Computed values

CaAuAg [Imm2] by DFT-r2SCAN => volume 23 Å³ per atom